a-WO3, reaction W-O + H2O → W-OH + H-O of one molecule with one W-O bond, attack on the W of an WO6 unit at one 2.06 Å bond chosen for a low saddle point, leaving O shared by 2 W with a bridging angle of 105° by PBE0-D3(BJ) on r2SCAN+rVV10 geometries (remark: a learned potential made the glass; its cells are open ones, with large voids) → calculated zone-center band gap of the bare supercell before adding the molecule 4.51 eV
a-Y2Si2O7, reaction Si-O + HF → Si-F + H-O of one molecule with one Si-O bond, at one 1.61 Å bond chosen for a low-energy saddle point, where the Si under attack has 4 O neighbours and the leaving O has 1 Si and 2 Y, its other bonds lying at 88° and 141° to this one by PBE0-D3(BJ) on r2SCAN+rVV10 geometries (remark: a learned potential made the glass; the molecule splits at another bond first; the attacked bond doesn't fully break) → calculated zone-center band gap of the reacted supercell 6.50 eV
a-Si4O5N2, reaction Si-N + H2 → Si-H + H-N of one molecule with one Si-N bond, attack at Si bearing 1 O and 3 N, one 1.71 Å bond chosen as representative, leaving N attached to 3 Si with its other bonds 113° and 119° from it by r2SCAN+rVV10 (remark: a learned potential made the glass; the attacked bond doesn't fully break) → calculated transition-state band gap at Γ 4.26 eV, calculated zone-center band gap of the reacted supercell 4.14 eV
borophosphosilicate glass (Si28B6P4O75, B:P:Si = 3:2:14), reaction P-O + HCl → P-Cl + H-O of one molecule with one P-O bond, single site chosen for a low-energy product: bond length 1.58 Å, P under attack bound to 4 O, departing O bound to 1 P and 1 Si with a bond angle of 122° by PBE0-D3(BJ) on r2SCAN+rVV10 geometries (remark: the glass is a bond-switching model; the molecule splits at another bond first) → calculated zone-center band gap of the reacted supercell 7.64 eV
a-Al2SiO5, reaction Si-O + H2 → Si-H + H-O of one molecule with one Si-O bond, at one 1.57 Å bond of the attacked SiO4 unit, selected for low transition-state energy, the leaving O bridging 1 Si and 1 Al at an angle of 147° by PBE0-D3(BJ) on r2SCAN+rVV10 geometries (remark: a learned potential made the glass; the highest of 2 saddles; the attacked bond doesn't fully break) → calculated transition-state band gap at Γ 5.82 eV
a-GeSe2, reaction Ge-Se + HBr → Ge-Br + H-Se of one molecule with one Ge-Se bond, attack on the Ge of an GeSe4 unit at one 2.39 Å bond chosen for a low saddle point, leaving Se shared by 2 Ge with a bridging angle of 103° by PBE0-D3(BJ) on r2SCAN+rVV10 geometries (remark: a learned potential made the glass; the highest of 3 saddles; a higher saddle may lie on the way) → calculated transition-state band gap at Γ 2.55 eV
a-As2Se3, reaction As-As + HF → As-F + H-As of one molecule with one As-As bond, chosen typical bond 2.51 Å, attacked As 2×Se + 1×As, leaving As 2×Se + 1×As at 94°, 101° to the bond by PBE0-D3(BJ) on r2SCAN+rVV10 geometries (remark: a learned potential made the glass) → calculated zone-center band gap of the bare supercell before adding the molecule 2.40 eV, calculated zone-centre energy gap of the cell before the neighbouring molecule reacts 2.34 eV, calculated zone-center band gap of the reacted supercell 2.23 eV
a-Hf2Si2O5N2, reaction Si-O + HBr → Si-Br + H-O of one molecule with one Si-O bond, at one representative 1.68 Å bond, attacked Si coordinated to 2 O and 2 N, leaving O coordinated to 1 Si and 2 Hf at 92° and 127° to that bond by PBE0-D3(BJ) on r2SCAN+rVV10 geometries (remark: a learned potential made the glass) → calculated zone-center band gap of the bare supercell before adding the molecule 4.85 eV
organosilicate glass (SiCOH) with one methyl group to three Si (modelled as Si30C10O55H30), reaction Si-O + CH3OH → Si-OCH3 + H-O of one molecule with one Si-O bond, at one 1.6 Å bond picked as typical, with the attacked Si bonded to 4 O, and the leaving O to 2 Si at an angle of 147° to the bond by PBE0-D3(BJ) on r2SCAN+rVV10 geometries (remark: the glass is a bond-switching model; leaves out any barrier to the bond's final parting) → calculated transition-state band gap at Γ 7.79 eV
a-LaAlO3, reaction La-O + HCl → La-Cl + H-O of one molecule with one La-O bond, one typical reaction site, bond length 2.43 Å, first shell of the attacked La: 8 O, of the leaving O: 4 La at 103°, 105° and 110° to the bond by PBE0-D3(BJ) on r2SCAN+rVV10 geometries (remark: a learned potential made the glass) → calculated zone-center band gap of the bare supercell before adding the molecule 5.87 eV
a-Na2Si2O5, reaction Na-O + NH3 → Na-NH2 + H-O of one molecule with one Na-O bond, attack at Na in 5-fold O coordination, breaking a typical 2.33 Å bond to O, which has 1 Si and 3 Na nearest neighbors and bond angles of 94°, 101° and 113° with that bond by PBE0-D3(BJ) on r2SCAN+rVV10 geometries (remark: a learned potential made the glass) → calculated zone-center band gap of the bare supercell before adding the molecule 6.00 eV, calculated zone-centre energy gap of the cell before the neighbouring molecule reacts 6.16 eV
porous organosilicate glass (SiCOH) with two methyl groups to three Si (modelled as Si27C18O45H54), reaction Si-CH3 + CH3OH → Si-OCH3 + CH4 of one molecule with one Si-CH3 bond, at one 1.83 Å bond picked as typical, with the attacked Si bonded to 3 O and 1 C, and the leaving C to 3 H and 1 Si at angles of 110°, 110° and 112° to the bond by PBE0-D3(BJ) on r2SCAN+rVV10 geometries (remark: the glass is a bond-switching model) → calculated zone-center band gap of the bare supercell before adding the molecule 7.82 eV, calculated zone-centre energy gap of the cell before the neighbouring molecule reacts 7.08 eV, calculated transition-state band gap at Γ 7.19 eV, calculated zone-center band gap of the reacted supercell 7.73 eV
a-SiCN:H with 21 at.% H (modeled as Si46N32C26H28), reaction Si-N + HCl → Si-Cl + H-N of one molecule with one Si-N bond, one site selected as typical, initial bond length 1.73 Å, attacked Si linked to 2 N and 2 C, leaving-group N to 3 Si at 121° and 122° to the bond being broken by PBE0-D3(BJ) on r2SCAN+rVV10 geometries (remark: the glass is a bond-switching model; this glass's gap and easiest reactions may be those of defects; the attacked bond doesn't fully break) → calculated transition-state band gap at Γ 4.60 eV, calculated zone-center band gap of the reacted supercell 4.68 eV
a-GeO2, reaction Ge-O + HCl → Ge-Cl + H-O of one molecule with one Ge-O bond, attack on Ge bonded to 4 O, cleaving one typical 1.74 Å bond to O that bridges 2 Ge at 126° by PBE0-D3(BJ) on r2SCAN+rVV10 geometries (remark: a learned potential made the glass) → calculated zone-center band gap of the bare supercell before adding the molecule 5.89 eV, calculated zone-centre energy gap of the cell before the neighbouring molecule reacts 5.48 eV